DFT results

GaN (space group P63mc), recoiling Ga atom, wurtzite structure, bonded to 4 N, 192-atom cell at 0 K, kicked about 3° off [10-10], 59° from pointing at a bonded neighbour, on a line that passes 0.6 Å from the N atom 3.7 Å ahead by r2SCAN molecular dynamics => largest single-atom E_kin excluding the struck atom, following a recoil of 11.9 eV 2.5 eV, largest single-atom E_kin excluding the struck atom, following a recoil of 14.3 eV 2.6 eV, largest single-atom E_kin excluding the struck atom, following a recoil of 17.2 eV 2.4 eV, largest single-atom E_kin excluding the struck atom, following a recoil of 20.6 eV 2.8 eV, largest single-atom E_kin excluding the struck atom, following a recoil of 24.8 eV 3.5 eV, largest single-atom E_kin excluding the struck atom, following a recoil of 29.7 eV 4.2 eV